First-principles data

dissociation of adsorbed Si2Cl6 into SiCl2SiCl3* and Cl* on Si-terminated CoSi2(111) bearing 3.6 CO per nm², slab area 1.12 × 10⁻¹⁴ cm² per cell / rev-vdW-DF2 (remark: this method missed its lab check on clean surfaces' barriers) / forward activation barrier from the adsorbed reactant: 1.26 eV / apparent activation energy relative to the gas-phase reactant: 0.65 eV / transition-state destabilisation relative to the clean surface, both energies referenced to the gas (positive = less stable): 0.30 eV
step N2O* → NO* + N* on TMM-precovered Ru(0001) (2.9 TMM/nm²), 1.02 nm² cell, tmm: trimethylenemethane / rev-vdW-DF2 (remark: this method missed its lab check on clean surfaces' barriers) / forward activation barrier from the adsorbed reactant: 0.19 eV / reverse activation barrier from the separately adsorbed products: 2.24 eV / apparent activation energy relative to the gas-phase reactant: -0.89 eV / transition-state destabilisation relative to the clean surface, both energies referenced to the gas (positive = less stable): 0.29 eV
reaction AlCpI2* → AlCpI* + I* on Al/Cu-terminated θ-CuAl2(101) / optB88-vdW//rev-vdW-DF2 (remark: the same calculation in rev-vdW-DF2 missed its lab check; the top lies below the separated reactants or products) / forward activation barrier from the adsorbed reactant: 0.01 eV / apparent activation energy relative to the gas-phase reactant: -2.02 eV
Ir(CH2CHCH2)(CO)3* → Ir(CH2CHCH2)(CO)2* + CO* on CH2CHCH2-precovered Ir(111) (3.1 CH2CHCH2/nm²), slab area 1.61 × 10⁻¹⁴ cm² per cell / RPBE//rev-vdW-DF2 (remark: a bond is so stretched that an adsorbate may be little more than its pieces; a ligand is bound by another atom than usual; the reactant is unbound in this method, so this means little) / forward activation barrier from the adsorbed reactant: 0.33 eV
decomposition of adsorbed HCOOH to adsorbed HCO and adsorbed OH on Rh(111) with 9.9 preadsorbed F atoms per nm², slab area 1.01 × 10⁻¹⁴ cm² per cell / optB88-vdW//rev-vdW-DF2 (remark: the same calculation in rev-vdW-DF2 missed its lab check on clean surfaces' barriers; the layer rearranges into a higher form than its reference, and a lower one may exist) / forward activation barrier from the adsorbed reactant: 1.97 eV / reverse activation barrier from the separately adsorbed products: 0.84 eV / apparent activation energy relative to the gas-phase reactant: 0.46 eV
the reaction Al(Me-amd)(C2H5)* → Al(C2H5)* + Me-amd* on Al/Ru-terminated RuAl(110), Me-amd: N,N'-dimethylacetamidinate / RPBE//rev-vdW-DF2 / forward activation barrier from the adsorbed reactant: 0.64 eV
adsorbed cyclo[C(CH3)(SiCl2)CHCHCHCH] → adsorbed methylcyclopentadienyl + adsorbed SiCl2 on HfSi(210), Si-terminated, axes b < c < a / rev-vdW-DF2 (remark: this method missed its lab check) / forward activation barrier from the adsorbed reactant: 0.45 eV
the reaction AlI3* → AlI2* + I* on Al/Ni-terminated NiAl(110) precovered with 2.4 acac per nm², 1.64 nm² cell, acac: acetylacetonate / r2SCAN+rVV10//rev-vdW-DF2 (remark: the same calculation in rev-vdW-DF2 missed its lab check on clean surfaces' barriers; it may split as it lands; the saddle has no imaginary mode on a rigid slab; DFT didn't follow the whole path) / forward activation barrier from the adsorbed reactant: 0.02 eV
Mo(CH2CHCH2)4(ads) → Mo(CH2CHCH2)3(CH2CHCH)(ads) + H(ads) on Mo(110) at a CH2CHCH2 precoverage of 2.9 nm⁻², slab area 1.75 × 10⁻¹⁴ cm² per cell / RPBE//rev-vdW-DF2 (remark: the layer rearranges into a higher form than its reference, and a lower one may exist; the search may have missed a lower arrangement of the layer; a lower path may have been missed; the reactant is unbound in this method, so this means little) / forward activation barrier from the adsorbed reactant: 0.79 eV
the reaction Ti(CH3CH(CH3)O)2* → Ti(CH3CH(CH2)O)(CH3CH(CH3)O)* + H* on Si/Ti-terminated C54-TiSi2(131) (axes a < b < c) / optB88-vdW//rev-vdW-DF2 (remark: the same calculation in rev-vdW-DF2 missed its lab check; the barrier may be too low, as DFT didn't follow the whole path) / forward activation barrier from the adsorbed reactant: 0.90 eV
the reaction Hf(NH)I4* → HfI4* + NH* on Hf/N-terminated HfN(100) / rev-vdW-DF2 (remark: this method missed its lab check; the saddle has no imaginary mode on a rigid slab) / forward activation barrier from the adsorbed reactant: 1.97 eV
cleavage of AlCl3* into AlCl2* and Cl* on Al3Sc(111) with Al/Sc termination and 3.0 preadsorbed Cp per nm², slab area 2.03 × 10⁻¹⁴ cm² per cell / rev-vdW-DF2 (remark: this method missed its lab check on clean surfaces' barriers; the surface itself rearranges; the saddle has no imaginary mode on a rigid slab; may include a further rebuilding of the surface) / forward activation barrier from the adsorbed reactant: 0.33 eV
the reaction AlCl2F* → AlClF* + Cl* on Al-terminated Ni2Al3(10-11) / rev-vdW-DF2 (remark: this method missed its lab check) / forward activation barrier from the adsorbed reactant: 0.47 eV / apparent activation energy relative to the gas-phase reactant: -2.10 eV
SiH3CH3* → SiH2CH3* + H* on Ni/Si-terminated NiSi(111) with 1.7 preadsorbed CH2CHCH2 per nm², slab area 1.16 × 10⁻¹⁴ cm² per cell / r2SCAN+rVV10//rev-vdW-DF2 (remark: the same calculation in rev-vdW-DF2 missed its lab check on clean surfaces' barriers; the top lies below the separated reactants or products) / forward activation barrier from the adsorbed reactant: -0.07 eV / reverse activation barrier from the separately adsorbed products: 1.30 eV / apparent activation energy relative to the gas-phase reactant: -0.45 eV / transition-state destabilisation relative to the clean surface, both energies referenced to the gas (positive = less stable): -0.15 eV
surface reaction SiH3F* → SiH3* + F* over ZrSi2(021), Si-terminated, axes c < a < b / rev-vdW-DF2 (remark: this method missed its lab check; DFT didn't follow the whole path) / forward activation barrier from the adsorbed reactant: 0.48 eV / apparent activation energy relative to the gas-phase reactant: -0.01 eV
CH3C(C)O(a) → CH3CO(a) + C(a) on the platinum (111) surface / rev-vdW-DF2 (remark: this method missed its lab check) / forward activation barrier from the adsorbed reactant: 1.02 eV
the reaction TiBr4* → TiBr3* + Br* on Al-terminated Al3Ti(110) precovered with 17.1 H per nm², 1.4 nm² cell / rev-vdW-DF2 (remark: this method missed its lab check on clean surfaces' barriers; the layer rearranges into a higher form than its reference, and a lower one may exist; the search may have missed a lower arrangement of the layer) / forward activation barrier from the adsorbed reactant: 0.60 eV
reaction AlClI3* → AlI3* + Cl* on Al-terminated D023-ZrAl3(110) / rev-vdW-DF2 (remark: this method missed its lab check; an earlier saddle may be higher) / forward activation barrier from the adsorbed reactant: 0.63 eV
the reaction Si2H6* → 2 SiH3* on Ru/Si-terminated CsCl-type RuSi(110) precovered with 14.4 Si per nm², 0.97 nm² cell / RPBE//rev-vdW-DF2 (remark: the surface itself rearranges; the reactant is unbound in this method, so this means little) / forward activation barrier from the adsorbed reactant: 1.32 eV
the reaction AlCl3* → AlCl2* + Cl* on Al-terminated Al3Ta(110) precovered with 5.7 I per nm², 1.4 nm² cell / optB88-vdW//rev-vdW-DF2 (remark: the same calculation in rev-vdW-DF2 missed its lab check on clean surfaces' barriers) / forward activation barrier from the adsorbed reactant: 0.62 eV
H loss from SiH2I2* to form SiHI2* and H* on the Si-terminated (112) facet of tetragonal-phase WSi2 already carrying 14.5 Si adatoms per nm², slab area 1.24 × 10⁻¹⁴ cm² per cell / r2SCAN+rVV10//rev-vdW-DF2 (remark: the same calculation in rev-vdW-DF2 missed its lab check on clean surfaces' barriers; the surface itself rearranges; the layer rearranges into a lower form than its reference; an adsorbed state may be short-lived; the search may have missed a lower arrangement of the layer) / forward activation barrier from the adsorbed reactant: 0.36 eV